| crystal | space group | case | experimental value | theory | remark | calculated bandgap energy [eV] |
|---|---|---|---|---|---|---|
| Li$_2$RbH$_3$ | #139 | - | - | DD-RSH-CAM+SOC | - | 5.1 |
| Heusler MgInPd$_2$ | - | - | - | SCAN | - | 0.0 |
| TaRb$_2$SI$_5$ | #107 | lattice fixed to that of Rb$_2$TaSBr$_5$ | - | RS-DDH | - | 1.7 |
| Bi$_4$Mg$_5$Ca | #164 | - | - | PBE0 | - | 1.1 |
| ZrZnF$_6$ | #148 | under uniaxial strain of -1.6% in the [0001] direction | - | hybrid DFT (HSE06) | - | 8.7 |
| Al2SnTe | I-42d | - | - | HSE12s | - | 1.6 |
| VMgO$_3$ | #63 | -0.8% biaxial strain parallel to (100) | - | hybrid DFT (HSE06) | - | 4.1 |
| RhHfP | #189 | - | - | DFT (LDA) | - | 0.0 |
| wurtzite BN | - | - | BN (h-BN, P63/mmc): band gap 6.1 eV | r2SCAN+D4 | - | 5.7 |
| In$_3$N$_2$P | #119 | - | - | DFT (r2SCAN) | - | 0.0 |
| Ni$_3$Ti$_2$ | #12 | lattice fixed to that of Ti$_2$Pt$_3$ | - | hybrid DFT (HSE06) | - | 0.0 |
| Mg$_2$SiO$_4$ | #164 | under uniaxial strain of -2.4% in the [1$\bar{1}$00] direction | unstrained Mg2SiO4 (forsterite, Pnma): band gap 8.8 eV (298 K, approximate value) | hybrid DFT (HSE06) | - | 6.7 |
| PSe2 | C2 | - | - | DSH | - | 2.0 |
| HfTiNi3W | R3m | - | - | DFT (r2SCAN) | - | 0.0 |
| ordered Sc$_{0.25}$Ga$_{0.25}$Al$_{0.5}$N | #160 | +1.5% biaxial strain parallel to (0001) | - | DD-r2SCANH | - | 4.2 |
| ordered PbSnSe$_{0.5}$Te$_{1.5}$ | #166 | - | - | hybrid DFT (HSE06) | - | 0.6 |
| AcRbSeTe | #160 | lattice fixed to that of KAcSeTe | - | r2SCAN+D3(BJ) | - | 2.4 |
| Ni$_3$Pt | #166 | shear strain of +3% between the [1$\bar{1}$00] and [0001] directions | - | PBEsol+DMFT | - | 0.0 |
| ordered In$_{0.25}$Al$_{0.75}$N | #156 | at 8 gigapascals | - | HSE03 | - | 2.4 |
| CdCu$_2$GeS$_2$Se$_2$ | #5 | - | - | hybrid DFT (HSE06) | - | 1.2 |
| W2SnS3Se3 | Cm | - | - | rVV10 | doubtful: the gap is so narrow that the bands may be crossed or inverted | 0.1 |
| PbGeSi$_6$ | #8 | - | - | hybrid DFT (HSE06) | - | 0.5 |
| C3ClN | P21/m | - | - | vdW-DF3-opt1 | - | 3.4 |
| GaRbTe$_2$ | #140 | - | - | hybrid DFT (HSE06) | - | 1.7 |